Calculated properties

Calculations on YPt₂Si (#62) (r2SCAN-optimized geometry, lattice parameters a > b > c) with HSE06 + Boltzmann transport with a constant relaxation time (remark: the same calculation in r2SCAN missed its lab check on Hall coefficients for a constant mean free path) yield an ordinary weak-field Hall coefficient at 295 K (negative if electron-like) (field along a) of -6.38 ×10⁻¹⁰ m³/C, an ordinary weak-field Hall coefficient at 295 K (negative if electron-like) (field along b) of -4.38 ×10⁻¹⁰ m³/C, an ordinary weak-field Hall coefficient at 295 K (negative if electron-like) (field along c) of -5.33 ×10⁻¹⁰ m³/C and an ordinary weak-field Hall coefficient at 295 K (negative if electron-like) (averaged over directions) of -5.37 ×10⁻¹⁰ m³/C.

Calculations on Sc₅Pd₄Si₆ (#71) (relaxed using the r2SCAN functional, a the shortest axis and c the longest) with r2SCAN + Boltzmann transport with a constant mean free path (remark: this method missed its lab check; the bands' parts of the mean Hall coefficient nearly cancel, so unequal scattering could change even its sign; so anisotropic that a polycrystal's value can lie far from the mean) yield an ordinary weak-field Hall coefficient at 295 K (negative if electron-like) (field along a) of -8.44 ×10⁻¹⁰ m³/C, an ordinary weak-field Hall coefficient at 295 K (negative if electron-like) (field along b) of 5.22 ×10⁻¹⁰ m³/C, an ordinary weak-field Hall coefficient at 295 K (negative if electron-like) (field along c) of 12.5 ×10⁻¹⁰ m³/C and an ordinary weak-field Hall coefficient at 295 K (negative if electron-like) (averaged over directions) of 3.08 ×10⁻¹⁰ m³/C.